Computed values

rhombohedral ZrBa₄Se₆ (R3̄c) by HSE06 => calculated least direct gap 2.39 eV
Li7Mg8Zn18Ga7O40 (P1), ion: Mn2+, site: Mg by r2SCAN+U, scaled to measurement => energy of Mn²⁺'s emission from r2SCAN+U 2.37 eV